First-principles data

Compound  Symmetry  Case  Functional  Remark  Result  expt.
CoGe  #62  -  HSE  -  density of electronic states g(E) within roughly 0.4 eV on either side of the Fermi level 0.343 states/eV per atom  -
Hf₆In₂Mo₃Tl  #65  -  HSE03  -  density of electronic states g(E) within roughly 0.4 eV on either side of the Fermi level 0.433 states/eV per atom; enthalpy of mixing ΔH_mix from the P4/mmm end members Hf₂MoIn and Hf₂MoTl 0.776 meV/atom  -
InSb  Cmcm  +3.6% biaxial strain in the (010) plane  r²SCAN+D3(BJ)  -  density of electronic states g(E) within roughly 0.4 eV on either side of the Fermi level 0.411 states/eV per atom  -
NbNi₄Rh  #216  -  GGA-PBEsol  -  density of electronic states g(E) within roughly 0.4 eV on either side of the Fermi level 1.192 states/eV per atom; isotropic shear modulus μ (Hill approximation) 121.9 GPa; isotropic Young's modulus in the Voigt–Reuss–Hill (VRH) scheme 315.2 GPa; elastic stiffness c11 410.3 GPa; elastic stiffness c12 175.3 GPa; elastic stiffness c44 124.9 GPa  -
Ca₂MgRh₃  #166  -  rev-vdW-DF2  doubtful: the average over energy may be far from the value at the Fermi level itself, and can even change the other way  density of electronic states g(E) within roughly 0.4 eV on either side of the Fermi level 0.918 states/eV per atom  -
Al₂InPt₉  #164  -  r²SCAN  -  density of electronic states g(E) within roughly 0.4 eV on either side of the Fermi level 0.605 states/eV per atom; isotropic shear modulus μ (Hill approximation) 85.12 GPa; isotropic Young's modulus in the Voigt–Reuss–Hill (VRH) scheme 228.2 GPa; elastic stiffness c11 361.3 GPa; elastic stiffness c12 180.2 GPa; elastic stiffness c13 169.8 GPa  -
FeO₂Se₄VY₂  #12  -  HSE  -  density of electronic states g(E) within roughly 0.4 eV on either side of the Fermi level 0.036 states/eV per atom; spin polarisation near the Fermi level 68.95 %; maximum atom-resolved spin moment 1.605 μ_B  -
Br₆IrMn  #148  -  vdW-DF-cx  -  density of electronic states g(E) within roughly 0.4 eV on either side of the Fermi level 0.563 states/eV per atom; maximum atom-resolved spin moment 3.857 μ_B  -
AgBi₂Pt  #164  -  r²SCAN+rVV10  -  density of electronic states g(E) within roughly 0.4 eV on either side of the Fermi level 0.347 states/eV per atom  -
Bi₂Ge₃S₆  #160  -  r²SCAN+rVV10  -  density of electronic states g(E) within roughly 0.4 eV on either side of the Fermi level 0.175 states/eV per atom  -
Au₈BaLa₂Sr  #71  -  r²SCAN  -  density of electronic states g(E) within roughly 0.4 eV on either side of the Fermi level 0.548 states/eV per atom; frequency of the highest optical mode at Γ in the computed cell 128.8 cm⁻¹; enthalpy of mixing ΔH_mix from the P6/mmm end members BaLaAu₄ and SrLaAu₄ 1.462 meV/atom  -
MoTa₁₀V  #139  -  GGA-PBEsol  -  density of electronic states g(E) within roughly 0.4 eV on either side of the Fermi level 1.261 states/eV per atom; isotropic shear modulus μ (Hill approximation) 68.72 GPa; isotropic Young's modulus in the Voigt–Reuss–Hill (VRH) scheme 185.9 GPa; frequency of the highest optical mode at Γ in the computed cell 223.5 cm⁻¹; enthalpy of mixing ΔH_mix from the P4/mmm end members Ta₅V and Ta₅Mo 0.081 meV/atom; ν (Hill average) 0.352  -
FeSn2  I4/mcm  -  WC  not the ground state  density of electronic states g(E) within roughly 0.4 eV on either side of the Fermi level 0.654 states/eV per atom; spin polarisation near the Fermi level -27.46 %; maximum atom-resolved spin moment 1.814 μ_B  ordered moment 1.6 μB (tetragonal, for Fe, neutron diffraction)
Al₄FeIr₆Mn  #12  -  r²SCAN  -  density of electronic states g(E) within roughly 0.4 eV on either side of the Fermi level 0.188 states/eV per atom; spin polarisation near the Fermi level 43.71 %; frequency of the highest optical mode at Γ in the computed cell 403.3 cm⁻¹; maximum atom-resolved spin moment 3.895 μ_B; enthalpy of mixing ΔH_mix from the P-3m1 end members MnIr₃Al₂ and FeIr₃Al₂ -11.63 meV/atom  -
TaW₃  #166  lattice fixed to that of W₃Fe  SOGGA  -  density of electronic states g(E) within roughly 0.4 eV on either side of the Fermi level 0.356 states/eV per atom  -
Ba₃Zn  #123  -  GGA-PBEsol  -  density of electronic states g(E) within roughly 0.4 eV on either side of the Fermi level 1.224 states/eV per atom; frequency of the highest optical mode at Γ in the computed cell 104.2 cm⁻¹  -
Ca2LaN2  C2/m  -  HSE  -  density of electronic states g(E) within roughly 0.4 eV on either side of the Fermi level 0.139 states/eV per atom  -
Al₄Au₄Hf₃Zr  #44  -  r²SCAN  doubtful: the cells may differ in a second way, such as a distortion that only some of them made, so their differences needn't come from the stated change  density of electronic states g(E) within roughly 0.4 eV on either side of the Fermi level 0.493 states/eV per atom; frequency of the highest optical mode at Γ in the computed cell 349.7 cm⁻¹  -
PbSbY₂Zr₂  #74  -  HSE12s  -  density of electronic states g(E) within roughly 0.4 eV on either side of the Fermi level 0.628 states/eV per atom  -
AuGa₂InLa  #5  -  HSE  -  density of electronic states g(E) within roughly 0.4 eV on either side of the Fermi level 0.245 states/eV per atom  -
BaFeMnP₂  #119  -  r²SCAN  doubtful: the cells may be in different spin or electronic states, so their differences needn't come from the stated change  density of electronic states g(E) within roughly 0.4 eV on either side of the Fermi level 0.402 states/eV per atom; frequency of the highest optical mode at Γ in the computed cell 331.8 cm⁻¹  -
Al₄Ir₅Mo₂Ru  #139  uniaxial strain ∥ [100]: +1.6%  r²SCAN  -  density of electronic states g(E) within roughly 0.4 eV on either side of the Fermi level 0.284 states/eV per atom; strain energy per atom 4.106 meV/atom; uniaxial normal stress (compression negative) 5.873 GPa  -
Ge₄TiV₄Zr₃  #107  -  r²SCAN  -  density of electronic states g(E) within roughly 0.4 eV on either side of the Fermi level 0.491 states/eV per atom  -
CoCu₂  #164  -  HSE  -  density of electronic states g(E) within roughly 0.4 eV on either side of the Fermi level 0.354 states/eV per atom; spin polarisation near the Fermi level -35.52 %; maximum atom-resolved spin moment 2.195 μ_B  -